| compound | symmetry | system | method | remark | result |
|---|---|---|---|---|---|
| 2H-MoS2 | P63/mmc | F on S's site next to Nb on Mo's site, 2H polytype, at the measured lattice, charge 0, atom: S with 2 Mo at 2.41 to 2.42 Å and 1 Nb at 2.43 Å, 2.4 Å from the defect | PBEsol ΔSCF on r²SCAN geometries | such values missed their lab check, which had only other elements | S 2p BE shift vs. pristine crystal -0.23 eV |
| wurtzite GaN | P63mc | B on Ga's site next to S on N's site, charge +1, atom: S with 1 B at 2.08 Å and 3 Ga at 2.27 to 2.28 Å, part of the defect | r²SCAN ΔSCF | such values missed their lab check, which had only other elements | S 2p core-level binding energy shift relative to substitutional S on the N site in charge state +1 -0.14 eV; initial-state component of the S 2p XPS chemical shift, referenced to sulfur substituting for nitrogen in the +1 charge state -0.06 eV; final-state contribution to the S 2p core-level shift relative to S on the N site in charge state +1 -0.08 eV |
| zinc-blende ZnS | F-43m | ($\mathrm{Va_{Zn}}$–$\mathrm{H_{i}}$) defect complex, charge -1, atom: S with 1 H at 1.36 Å and 3 Zn at 2.38 to 2.39 Å, 1.4 Å from the defect | HSE06 ΔSCF on r²SCAN geometries | such values missed their lab check, which had only other elements | S 2p BE shift vs. pristine crystal 0.79 eV |
| zinc-blende GaAs | - | ($\mathrm{As_{Ga}}$–$\mathrm{S_{As}}$) defect complex, charge +1, atom: S with 3 Ga at 2.35 to 2.36 Å, part of the defect | PBEsol ΔSCF on r²SCAN geometries | such values missed their lab check, which had only other elements; one k-point can split like atoms by about 0.3 eV | S 2p core-level binding energy shift relative to substitutional S on the As site in charge state +1 -0.76 eV |